Simulation summary

| Crystal | Symmetry | Case | Theory | Remark | Result |
|---|---|---|---|---|---|
| gaseous Cu(NH3) | - | name: amminecopper | CCSD(T)//ωB97X-D3(BJ) | not checked against measurements | IE_v 5.82 eV; first adiabatic ionization energy 5.71 eV; vertical EA 0.47 eV |
| HfZrO4 | Cmmm | W on Hf's site | DD-RSH-CAM | this charge state isn't settled | shortest W–O bond length, q = +2 1.90 Å; off-center distance of the W dopant, charge state +2 0.01 Å; shortest W–O bond length, q = +1 1.93 Å; off-center distance of the W dopant, charge state +1 0.00 Å; shortest W–O bond length, q = 0 2.02 Å; off-center distance of the W dopant, charge state 0 0.00 Å |
| scandium–zirconium neutral-atom pair in isolation | - | lowest electronic state found, relative to the separated-atom limit | scalar-relativistic LDA | not checked against measurements | pair interaction energy at an interatomic distance of 2 Å -3.055 eV; pair interaction energy at an interatomic distance of 2.2 Å -3.420 eV |
| amorphous MoO₃ with 4.1 × 10¹⁴ OH/cm² (model of Mo native oxide) | - | reaction O-H* + HfCp2Me2 → O-Hf(C5H5)2Me* + CH4 (HfCp2Me2 = bis(cyclopentadienyl)dimethylhafnium), A = 1.46 nm² per cell | rev-vdW-DF2//r²SCAN+rVV10 | not checked against measurements; one patch of a glass that a learned potential made | reaction energy between isolated reactants and isolated products -2.63 eV |